Computed values

Task: estimate the r2SCAN+rVV10 result for the reaction Ru(EtCp)2 → C14H17Ru* + H* (by C-H scission; Ru(EtCp)2 = bis(ethylcyclopentadienyl)ruthenium) at a full inhibitor layer of 2,2,6,6-tetramethyl-3,5-heptanedione (enol) (bound by Hthd → C11H19O2* + ½ H2; 1.3 per nm²) on bare copper(111) (slab cell with a surface area of 1.48 nm²) (remark: the inhibitors move aside, over an unknown barrier).
Answer: q_Bader of the reacting Cu atom at the transition state 0.17 e, q_Bader of the reacting C atom at the transition state -0.18 e and q_Bader of the reacting H atom at the transition state -0.13 e

Task: estimate the HSE result for an As_F center in rutile magnesium fluoride.
Answer: no-phonon line energy for hole trapping by the defect in charge state +1 4.81 eV, Franck-Condon shift dFC for capture of a hole by a center of charge +1 2.66 eV, mean energy of the phonons coupled to hole capture by a centre of charge +1 39 meV, S (Huang–Rhys, lower bound) for h⁺ capture at q = +1 67.8, crossing-point barrier for nonradiative multiphonon hole capture by the center in charge state +1 0.44 eV and peak emission energy Eem for hole capture at charge +1 (if radiative) 2.16 eV

Task: estimate the r2SCAN+rVV10 result for the reaction HfCl4 → HfCl3* + Cl* at a full inhibitor layer of diethyl sulfide (bound by Et2S → C2H5S* + C2H5*; 2.5 per nm²) on bare Ru(0001) (1.57 nm² cell) (remark: not checked against measurements; the inhibitors move aside, over an unknown barrier).
Answer: transition-state level, with the zero of energy at the separated reactants -0.85 eV, ΔE‡ (from the adsorbed state) 0.86 eV, shift of the transition-state energy by the inhibitor, inhibited less uninhibited surface, each at its best site 1.97 eV and E(adsorbed products) − E(separated reactants) -0.89 eV

Q: What does LDA give for vacancy-compensated Ga-doped Pca2₁ Hf0.75Zr0.25O2, Ga on 6.25% of cation sites and vacancies on 1.56% of O sites (relaxed lattice parameters and positions (zero stress), one Hf23Zr7Ga2O63 SQS, no configurational averaging)?
A: The εr^S (static, mean) is 23.2, the static k value along the long a-axis at fixed strain is 19.8, the low-frequency dielectric constant along [010], clamped cell is 24.2 and the static dielectric tensor component ε33 at fixed strain, with 3 along the polar axis c is 25.6.

Task: estimate the DD-PBE0 on HSE06 geometries result for the N_i-Al_Ga complex in GaN (gallium(III) nitride) (charge +2, spin 1/2, about C1 symmetry, nucleus: N with 4 Ga at 1.88 to 1.95 Å, 3.84 Å from the atom with the most spin).
Answer: isotropic hyperfine parameter A_iso of ¹⁴N 5.70 MHz, b(¹⁴N) in A∥ = a + 2b 1.70 MHz, quadrupolar coupling constant CQ for nitrogen-14 0.65 MHz and spin density integrated over the atom's Voronoi cell 0.030 electrons

Task: estimate the rev-vdW-DF2//r2SCAN+rVV10 result for the reaction O-H* + Ru(EtCp)2 → O-Ru(EtCp)* + EtCpH (Ru(EtCp)2 = bis(ethylcyclopentadienyl)ruthenium) at a full inhibitor layer of trimethoxy(propyl)silane (bound by Si(nPr)(OMe)3 + H* → SiC5H13O2* + CH4O; 2.5 per nm²), less one molecule per cell, on amorphous HfO2 with 6.7×10¹⁴ OH/cm² (slab cell with a surface area of 1.19 nm²) (remark: not checked against measurements; a surface atom is drawn up, over an unknown barrier; one patch of a glass that a learned potential made).
Answer: E(adsorbed products) − E(separated reactants) 1.60 eV

Task: estimate the LC-ωPBE-D3(BJ)/SMD//B3LYP-D4 result for the aqueous cleavage of the Si-O bond of Si(OSiH3)F2-OSiH3 (a cluster model of SiO2) by HF with H3O⁺ (3 further explicit waters, etchant at 1 mol/L, its parts already together, associative path) (remark: this method missed its lab check).
Answer: G_rel of the reactant complex (RC) at 25 °C, with the infinitely separated reactants set to zero 35.7 kJ/mol, ΔG_TS1 referenced to the separate reactants (Si–F bond making and H transfer, T = 25 °C) 53.2 kJ/mol, ΔG of the first intermediate (adduct) vs. separated reactants at 25 °C 46.9 kJ/mol, free energy of the hydrogen-transfer transition state TS2 with respect to the isolated reactants at 25 °C 47.6 kJ/mol, G(INT2, adduct) − G(separated reactants) at 25 °C 47.4 kJ/mol and ΔG(TS3, Si–O cleavage) vs. separated reactants at 25 °C 53.2 kJ/mol

Task: estimate the r2SCAN+rVV10 result for wurtzite GaN alloyed with Ca and Zr at 8.33% and 8.33% of the cation sites, respectively ((0001) thin film under 0% biaxial strain, one quasirandom Ga40Ca4Zr4N48 supercell, monodomain state).
Answer: frozen-ion piezoelectric constant e33 -0.86 C/m2, e33^int 1.99 C/m2 and frozen-ion elastic constant C33 400 GPa